First-principles data

formula, symmetry, functional, result
C4 Si2 Ti3 V3, "P3m1, #156", LDA, density of states within about 0.4 eV of the Fermi energy 0.426 states/eV per atom
Hf2TaReS4Se4, C2/m, HSE06+D3(BJ), density of states within about 0.4 eV of the Fermi energy 0.370 states/eV per atom
YGe (yttrium germanide), "P2₁/m, #11", HSE06, density of states within about 0.4 eV of the Fermi energy 0.406 states/eV per atom; maximum phonon frequency at Γ (simulation cell) 213.2 1/cm
intermetallic Y₃Zn₂CdIn₆, "C2/m, #12", LDA, density of states within about 0.4 eV of the Fermi energy 0.381 states/eV per atom
A15 Ta₃Sn, -, PBEsol, density of states within about 0.4 eV of the Fermi energy 1.020 states/eV per atom; maximum phonon frequency at Γ (simulation cell) 187.7 1/cm
Zr₃Ti₂NbN₆ (zirconium titanium niobium nitride), "P3m1, #156", HSEsol, density of states within about 0.4 eV of the Fermi energy 0.318 states/eV per atom
intermetallic BaMgGa₃, "F222, #22", HSE06, density of states within about 0.4 eV of the Fermi energy 0.301 states/eV per atom
intermetallic CsNa₂Bi, "Pmmn, #59", LDA (VWN), density of states within about 0.4 eV of the Fermi energy 0.411 states/eV per atom